Simulation summary

At the r2SCAN+SOC level, KMnW2O8 (No. 12) shows a Mn orbital moment for magnetization along [1 0 −0.93] of -0.046 μ_B and a Mn orbital moment for magnetization along [0.48 −0.44 1] of -0.015 μ_B.
According to r2SCAN+SOC, La2FeAuC (No. 123) has an Au orbital magnetic moment (spin quantization axis along a) of -0.004 μ_B.
According to r2SCAN+SOC, Fr3MoCl6 (P-31c) has an orbital contribution to the Cl magnetic moment with spins oriented along the c axis of 0.002 μ_B and a Cl orbital moment for magnetization along [1 −1 0] of 0.002 μ_B.
At the r2SCAN+SOC level, BaMn2Sn2 (No. 139) shows an orbital contribution to the Mn magnetic moment with spins oriented along the c axis of 0.022 μ_B and a Mn orbital magnetic moment (spin quantization axis along a) of 0.010 μ_B.
At the r2SCAN+SOC level, MnIrZn2 (No. 123) shows an orbital magnetic moment of manganese with spins along the b axis of 0.036 μ_B and an orbital contribution to the Mn magnetic moment with spins oriented along the c axis of 0.052 μ_B.
According to r2SCAN+SOC, Mo4Mn (No. 87) has an orbital contribution to the Mn magnetic moment with spins oriented along the c axis of 0.022 μ_B and a Mn orbital magnetic moment (spin quantization axis along a) of 0.024 μ_B.
At the r2SCAN+SOC level, NiRhCu2 (No. 99) shows an orbital contribution to the Rh magnetic moment with spins oriented along the c axis of 0.062 μ_B and a Rh orbital magnetic moment (spin quantization axis along a) of 0.068 μ_B.
At the r2SCAN+SOC level, Sc3MnGa3Si2 (P-62m) shows an orbital contribution to the Mn magnetic moment with spins oriented along the c axis of 0.024 μ_B and a Mn orbital magnetic moment (spin quantization axis along a) of 0.017 μ_B.
At the r2SCAN+SOC level, Cr3N2 (No. 167) shows a Cr orbital moment for magnetization along [110] of -0.016 μ_B and a Cr orbital moment for magnetization along [−1 1 0.13] of -0.015 μ_B.
At the r2SCAN+SOC level, Mn4Co3Pt (No. 47) shows an orbital contribution to the Pt magnetic moment with spins oriented along the c axis of 0.038 μ_B.
At the r2SCAN+SOC level, ZrCrPt6 (No. 123) shows an orbital contribution to the Cr magnetic moment with spins oriented along the c axis of 0.074 μ_B and a Cr orbital moment for magnetization along [110] of 0.083 μ_B.
According to r2SCAN+SOC, MnAl2Ge (No. 63) has a Mn orbital magnetic moment (spin quantization axis along a) of 0.017 μ_B and an orbital contribution to the Mn magnetic moment with spins oriented along the c axis of 0.020 μ_B.
At the r2SCAN+SOC level, Mn3CrSe8 (No. 166) shows an orbital contribution to the Mn magnetic moment with spins oriented along the c axis of 0.028 μ_B, an orbital contribution to the Cr magnetic moment with spins oriented along the c axis of -0.008 μ_B, a Mn orbital magnetic moment (spin quantization axis along a) of 0.028 μ_B and a Cr orbital magnetic moment (spin quantization axis along a) of -0.008 μ_B.
According to r2SCAN+SOC, NbFeB2 (Pnma) has a Fe orbital magnetic moment (spin quantization axis along a) of 0.049 μ_B.
At the r2SCAN+SOC level, V6CrFe (No. 65) shows an orbital contribution to the Cr magnetic moment with spins oriented along the c axis of -0.006 μ_B, an orbital contribution to the Fe magnetic moment with spins oriented along the c axis of 0.033 μ_B and a Fe orbital magnetic moment (spin quantization axis along a) of 0.034 μ_B.
At the r2SCAN+SOC level, ScCo2NiC (P4/mmm) shows an orbital contribution to the Sc magnetic moment with spins oriented along the c axis of -0.008 μ_B, an orbital contribution to the Co magnetic moment with spins oriented along the c axis of 0.030 μ_B and a Sc orbital magnetic moment (spin quantization axis along a) of -0.010 μ_B.
At the r2SCAN+SOC level, MoMnNi6 (No. 123) shows an orbital contribution to the Mn magnetic moment with spins oriented along the c axis of 0.016 μ_B and a Mn orbital magnetic moment (spin quantization axis along a) of 0.015 μ_B.
At the r2SCAN+SOC level, Fe2Rh4InAl (P4/mmm) shows an orbital contribution to the Rh magnetic moment with spins oriented along the c axis of 0.032 μ_B and a Rh orbital magnetic moment (spin quantization axis along a) of 0.034 μ_B.
At the r2SCAN+SOC level, V2Fe3Co4 (No. 12) shows an orbital magnetic moment of vanadium with spins along the b axis of -0.028 μ_B and a V orbital moment for magnetization along [0.09 0 1] of -0.021 μ_B.
At the r2SCAN+SOC level, ScMn2Pd8 (No. 12) shows an orbital magnetic moment of manganese with spins along the b axis of 0.016 μ_B and a Mn orbital moment for magnetization along [−0.21 0 1] of 0.015 μ_B.
At the r2SCAN+SOC level, ZrMnPd6 (No. 123) shows an orbital contribution to the Mn magnetic moment with spins oriented along the c axis of 0.013 μ_B and a Mn orbital magnetic moment (spin quantization axis along a) of 0.013 μ_B.
According to r2SCAN+SOC, YNi11Si (No. 12) has an Y orbital moment for magnetization along [101] of -0.005 μ_B.
At the r2SCAN+SOC level, FeRh3Pt2 (P4/mmm) shows a Fe orbital moment for magnetization along [−0.30 0.30 1] of 0.044 μ_B, a Pt orbital moment for magnetization along [−0.30 0.30 1] of 0.041 μ_B, a Fe orbital moment for magnetization along [110] of 0.046 μ_B and a Pt orbital moment for magnetization along [110] of 0.037 μ_B.
At the r2SCAN+SOC level, NaMnBrCl2 (Cmcm) shows a Mn orbital magnetic moment (spin quantization axis along a) of 0.009 μ_B and an orbital magnetic moment of manganese with spins along the b axis of 0.009 μ_B.
According to r2SCAN+SOC, FeCoIr (No. 107) has an orbital contribution to the Fe magnetic moment with spins oriented along the c axis of 0.072 μ_B, an orbital contribution to the Co magnetic moment with spins oriented along the c axis of 0.043 μ_B, an orbital contribution to the Ir magnetic moment with spins oriented along the c axis of 0.124 μ_B, a Fe orbital magnetic moment (spin quantization axis along a) of 0.080 μ_B, a Co orbital magnetic moment (spin quantization axis along a) of 0.060 μ_B and an Ir orbital magnetic moment (spin quantization axis along a) of 0.137 μ_B.
According to r2SCAN+SOC, SrCaMn2O6 (No. 65) has an orbital magnetic moment of manganese with spins along the b axis of -0.016 μ_B and an orbital contribution to the Mn magnetic moment with spins oriented along the c axis of -0.015 μ_B.
At the r2SCAN+SOC level, CrFeB2 (No. 26) shows an orbital contribution to the Cr magnetic moment with spins oriented along the c axis of 0.005 μ_B, an orbital contribution to the Fe magnetic moment with spins oriented along the c axis of 0.039 μ_B, a Cr orbital magnetic moment (spin quantization axis along a) of 0.008 μ_B and a Fe orbital magnetic moment (spin quantization axis along a) of 0.036 μ_B.
According to r2SCAN+SOC, CrMn2Co (P4/mmm) has an orbital contribution to the Cr magnetic moment with spins oriented along the c axis of -0.012 μ_B, an orbital contribution to the Mn magnetic moment with spins oriented along the c axis of 0.010 μ_B, a Cr orbital magnetic moment (spin quantization axis along a) of -0.013 μ_B and a Mn orbital magnetic moment (spin quantization axis along a) of 0.010 μ_B.
According to r2SCAN+SOC, orthorhombic MnP (Pnma) has an orbital magnetic moment of manganese with spins along the b axis of 0.018 μ_B and a Mn orbital moment for magnetization along [−0.41 0 1] of 0.018 μ_B.
According to r2SCAN+SOC, CrRhAs2 (Pmn21) has an orbital contribution to the Cr magnetic moment with spins oriented along the c axis of 0.004 μ_B and an orbital magnetic moment of chromium with spins along the b axis of -0.006 μ_B.
According to r2SCAN+SOC, HfCo5B2 (Immm) has an orbital contribution to the Hf magnetic moment with spins oriented along the c axis of -0.016 μ_B, an orbital contribution to the B magnetic moment with spins oriented along the c axis of -0.002 μ_B, a Hf orbital magnetic moment (spin quantization axis along a) of -0.015 μ_B and a B orbital magnetic moment (spin quantization axis along a) of -0.002 μ_B.
According to r2SCAN+SOC, Ni2CoSe4 (No. 8) has a Co orbital moment for magnetization along [1 0 0.98] of 0.005 μ_B and an orbital contribution to the Co magnetic moment with spins oriented along the c axis of 0.002 μ_B.